Y3Rh8Zn in No. 160 by r²SCAN → plasma frequency 3.35 eV, RMS Fermi velocity 3.39 ×10⁵ m/s, ρ·λ 16.4 ×10⁻¹⁶ Ω m², minimum plasma frequency 3.06 eV, largest intraband plasma frequency 3.48 eV, resistivity–mean free path product along the best axis 15.0 ×10⁻¹⁶ Ω m²
TlNiPu2S4 in Cmcm by r²SCAN → formation enthalpy -1.50 eV/atom
Ca3Mg5Si8O24 in P1 by r²SCAN → valence-band separation E_v1 − E_v2 0.08 eV
CeHgV2O8 in I-4m2 by r²SCAN → calculated bandgap energy 1.93 eV